DFT results

1. ordered In<sub>0.2</sub>Al<sub>0.8</sub>P (Imm2): MACE-MPA-0 (machine-learned potential) θ<sub>D</sub> from the mean sound velocity 454.8 K
2. In<sub>4</sub>GaAsBi<sub>4</sub> (Imm2), in the unit cell of In<sub>4</sub>GaAsSb<sub>4</sub>: r2SCAN average distance from each atom to its closest neighbor 2.735 Å, average distance from the Bi site to its 4 nearest neighbors 2.796 Å
3. hafnium(IV) nitride (Pnma): PBEsol formation enthalpy -1.74 eV/atom
4. KAgAcScSe<sub>4</sub> (P2/m): HSE06 hole eff. mass (directional harmonic avg.) 0.427 m_0
5. PdAu<sub>2</sub>In (P4/mmm): optB86b-vdW electronic density of states near the Fermi level (within about 0.2 eV) 0.429 states/eV per atom, average v<sub>F</sub> 6.958 10⁵ m/s
6. ordered CdSe<sub>0.125</sub>Te<sub>0.875</sub> (P-4m2): Stillinger-Weber (force field) G<sub>VRH</sub> 20.95 GPa, Young's modulus E in the Hill approximation 54.20 GPa, single-crystal elastic constant C11 73.89 GPa, single-crystal elastic constant C12 24.71 GPa, single-crystal elastic constant C13 32.91 GPa, single-crystal elastic constant C33 65.74 GPa
7. α-calcium fluoride: PBEsol lowest ω<sub>opt</sub>(Γ) (< 0 if imaginary) 248.9 1/cm, Tr(κ<sub>L</sub>)/3 at room temperature 8.782 W m⁻¹ K⁻¹, directionally averaged lattice thermal conductivity at room temperature without isotope scattering 8.821 W m⁻¹ K⁻¹ [expt.: thermal conductivity 10 W/(m K) (fluorite, 273 K)]
8. ZnInGaGeN<sub>4</sub> (Pm): r2SCAN lowest ω<sub>opt</sub>(Γ) (< 0 if imaginary) 105.3 1/cm
9. Ba<sub>2</sub>AuIn<sub>3</sub> (Cm), at 8 GPa: r2SCAN+SOC electronic density of states near the Fermi level (within about 0.2 eV) 0.623 states/eV per atom
10. AgGaSnO4 (I-4), on the lattice of AgScSnO4: PBEsol lowest ω<sub>opt</sub>(Γ) (< 0 if imaginary) 34.09 1/cm
11. ordered Hg<sub>0.2</sub>Zn<sub>0.8</sub>Se<sub>0.4</sub>Te<sub>0.6</sub> (R3m), uniaxially strained by +2.4% along [11-20], zero transverse strain: r2SCAN lowest ω<sub>opt</sub>(Γ) (< 0 if imaginary) 19.73 1/cm
12. Pt3Pd (Cmmm): r2SCAN electronic density of states near the Fermi level (within about 0.2 eV) 1.771 states/eV per atom, average v<sub>F</sub> 3.322 10⁵ m/s, direction-averaged Drude plasma frequency 7.745 eV, ⟨ρλ⟩ (orientational average) 4.195 10⁻¹⁶ Ω m²
13. CdSnZn<sub>2</sub>Te<sub>4</sub> (C2/m): OFR2 (remark: doubtful: it includes the strain energy of another functional's geometry) formation enthalpy -0.27 eV/atom
14. Li<sub>3</sub>SbSe<sub>4</sub> (P-43m): r2SCAN volume 31.7 Å^3/atom
15. ordered VW<sub>0.5</sub>Mo<sub>0.5</sub> (Fm-3m), at 1.5 GPa: PET-MAD-S 1.6 (machine-learned potential) lowest ω<sub>opt</sub>(Γ) (< 0 if imaginary) 178.7 1/cm
16. CsH<sub>2</sub>I (Pmmn): BEEF-vdW (remark: doubtful: it relaxed to a cell whose proportions differ from the given one's by over 8%) formation enthalpy -0.88 eV/atom
17. zinc-blende cadmium selenide, uniaxially strained by -1.5% along [110]: PBE0 theoretical minimum direct band gap 2.096 eV, energy difference ΔE with respect to the unstrained lattice 0.956 meV atom⁻¹, uniaxial tensile stress (negative in compression) -0.719 GPa [expt.: unstrained CdSe (zincblende, F-43m): band gap 1.7 eV (300 K)]
18. Rb₂KTeF (P4/mmm): r2SCAN hole eff. mass (directional harmonic avg.) 0.690 m_0, G<sub>VRH</sub> 13.50 GPa, Young's modulus E in the Hill approximation 33.46 GPa, single-crystal elastic constant C11 45.48 GPa, single-crystal elastic constant C12 7.48 GPa
19. AgHg<sub>2</sub>InSeS<sub>3</sub> (Cm): PBEsol bulk modulus B<sub>0</sub> 53 GPa
20. titanium(IV) nitride (Pnma): r2SCAN lowest ω<sub>opt</sub>(Γ) (< 0 if imaginary) -64.60 1/cm
21. LaAgSi (I4<sub>1</sub>md), (001) in-plane biaxial strain of +1.2%: PET-MAD-S 1.6 (machine-learned potential) energy difference ΔE with respect to the unstrained lattice 2.372 meV atom⁻¹, ⟨σ<sub>∥</sub>⟩ (tension positive) 1.339 GPa
22. ordered Zr<sub>0.5</sub>Ti<sub>0.5</sub>Te<sub>2</sub> (P2/m), at 1.5 GPa: rVV10 (remark: without LO-TO splitting) highest phonon wavenumber at q = 0 (without LO–TO splitting) 239 1/cm
23. alpha-gallium oxide, (10-10) in-plane biaxial strain of -1.2%: r2SCAN theoretical band gap 3.68 eV [expt.: unstrained Ga2O3 (α, corundum, R-3c): band gap 5.1 eV]
24. Pb<sub>3</sub>SnSTe<sub>3</sub> (R3m), uniaxially strained by +2% along [0001]: LDA theoretical minimum direct band gap 0.377 eV